Computed values

Compound  Symmetry  Method  Remark  ΔE_mix vs. Pm-3m RbCaCl3 and Pm-3m RbCdCl3 [meV/atom]
Rb4CaCd3Cl12  Im-3m  RPBE  doubtful: it includes the strain energy of another functional's geometry  0.602